With optB86b-vdW, we obtain for IrRhCuGa in F-43m a mean atomic volume of 13.3 Å³ per atom.
Calculations on MgZn3Se3Te in R3m with hybrid DFT (HSE06) yield a calculated lowest direct band-gap energy E_dir of 1.630 eV and a directionally averaged hole effective mass (harmonic mean) of 0.315 mₑ.
Calculations on Ag5Zn in Pmmm with DFT (r2SCAN) (remark: without LO-TO splitting) yield an ω_max(Γ) of 164 cm⁻¹.
Calculations on Cr3N in P6_322 with DFT (PBEsol) yield a mean atomic volume of 9.9 Å³ per atom.